{"compound": "Li3BrICl", "space_group": "Cc, no. 9", "method": "r²SCAN", "remark": "doubtful", "reciprocal of the direction-averaged inverse hole effective mass [m₀]": 1.890}
{"compound": "Rb2H2SSe", "space_group": "Pm, no. 6", "method": "optB88-vdW", "reciprocal of the direction-averaged inverse hole effective mass [m₀]": 0.889}
{"compound": "Ba2PbV6O18", "space_group": "C222, no. 21", "method": "HISS", "remark": "doubtful", "reciprocal of the direction-averaged inverse hole effective mass [m₀]": 5.762}
{"compound": "Tl3Cd2Cl7", "space_group": "I4/mmm", "method": "vdW-DF2", "remark": "doubtful", "reciprocal of the direction-averaged inverse hole effective mass [m₀]": 1.613}
{"compound": "Tl2MoO2S2", "space_group": "C2/c, no. 15", "method": "GGA-PBEsol", "reciprocal of the direction-averaged inverse hole effective mass [m₀]": 0.854, "Voigt–Reuss–Hill shear modulus [GPa]": 5.19, "E_Hill [GPa]": 14.12, "polycrystalline Poisson's ratio ν (Hill average)": 0.359, "isotropic aggregate V_P [km/s]": 1.967}
{"compound": "Ag3NbSe4", "space_group": "P-43m, no. 215", "method": "GGA-PBEsol", "reciprocal of the direction-averaged inverse hole effective mass [m₀]": 0.593, "Voigt–Reuss–Hill shear modulus [GPa]": 12.59, "E_Hill [GPa]": 32.58, "C11 [GPa]": 55.74, "C12 [GPa]": 11.58}
{"compound": "CuAl3P2Se2", "space_group": "P-4m2, no. 115", "method": "AM05", "reciprocal of the direction-averaged inverse hole effective mass [m₀]": 0.549}
{"compound": "MgCdHgZnSe4", "space_group": "Pm, no. 6", "method": "r²SCAN", "reciprocal of the direction-averaged inverse hole effective mass [m₀]": 0.270}
{"compound": "SrAg2GeS4", "space_group": "I222, no. 23", "method": "DFT-LDA", "remark": "doubtful: the gap is so narrow that the bands may be inverted", "reciprocal of the direction-averaged inverse hole effective mass [m₀]": 0.358}
{"compound": "NbPtTl", "space_group": "F-43m, no. 216", "method": "r²SCAN", "reciprocal of the direction-averaged inverse hole effective mass [m₀]": 0.221}
{"compound": "Pb7Se2Te5", "space_group": "C2/m, no. 12", "method": "HSE", "remark": "doubtful", "reciprocal of the direction-averaged inverse hole effective mass [m₀]": 0.121}
{"compound": "KLaO2", "space_group": "P63/mmc", "method": "DFT-LDA", "reciprocal of the direction-averaged inverse hole effective mass [m₀]": 1.617, "Voigt–Reuss–Hill shear modulus [GPa]": 35.59, "E_Hill [GPa]": 92.60, "C11 [GPa]": 173.6, "C12 [GPa]": 66.89}
{"compound": "In6AlSb7", "space_group": "I-4m2", "method": "r²SCAN", "remark": "doubtful: the gap is so narrow that the bands may be inverted", "reciprocal of the direction-averaged inverse hole effective mass [m₀]": 0.050}
{"compound": "BaSrV2O7", "space_group": "C2", "method": "r²SCAN", "reciprocal of the direction-averaged inverse hole effective mass [m₀]": 3.215, "highest phonon frequency at q = 0 for the cell used in the calculation [cm⁻¹]": 912.9}
{"compound": "B4N3P", "space_group": "Pm, no. 6", "method": "LAK", "reciprocal of the direction-averaged inverse hole effective mass [m₀]": 0.300}
{"compound": "Li2HgSiSe4", "space_group": "I-4, no. 82", "method": "r²SCAN", "remark": "doubtful", "reciprocal of the direction-averaged inverse hole effective mass [m₀]": 1.176}
{"compound": "Ag2GeSiSe4", "space_group": "Fmm2, no. 42", "method": "rMS-RPBEl", "reciprocal of the direction-averaged inverse hole effective mass [m₀]": 0.584}
{"compound": "Na2Tl2Se5S", "space_group": "Cm, no. 8", "method": "TASK", "reciprocal of the direction-averaged inverse hole effective mass [m₀]": 0.692}
{"compound": "AcZn2PAsN3", "space_group": "Cm, no. 8", "method": "GGA-PBEsol", "reciprocal of the direction-averaged inverse hole effective mass [m₀]": 0.932}
{"compound": "NaAsTe2", "space_group": "R3m, no. 160", "method": "GGA-PBEsol", "reciprocal of the direction-averaged inverse hole effective mass [m₀]": 0.544, "Voigt–Reuss–Hill shear modulus [GPa]": 16.51, "E_Hill [GPa]": 42.88, "C11 [GPa]": 67.63, "C12 [GPa]": 23.21}
{"compound": "YAsV2O8", "space_group": "I-4m2, no. 119", "method": "vdW-DF3-opt2", "reciprocal of the direction-averaged inverse hole effective mass [m₀]": 1.450}
{"compound": "MgGeN2", "space_group": "R-3m, no. 166", "method": "GGA-PBEsol", "reciprocal of the direction-averaged inverse hole effective mass [m₀]": 0.693, "Voigt–Reuss–Hill shear modulus [GPa]": 153.5, "E_Hill [GPa]": 366.6, "C11 [GPa]": 458.9, "C12 [GPa]": 116.7}
{"compound": "CuAl2AsS2", "space_group": "I-4m2", "method": "r²SCAN", "reciprocal of the direction-averaged inverse hole effective mass [m₀]": 0.588}
{"compound": "K4SnPbSe2Te2", "space_group": "Pm, no. 6", "method": "r²SCAN", "reciprocal of the direction-averaged inverse hole effective mass [m₀]": 0.589, "highest phonon frequency at q = 0 for the cell used in the calculation [cm⁻¹]": 218.4, "mixing enthalpy with respect to P21/m K2PbSeTe and P21/m K2SnSeTe [meV/atom]": -0.438}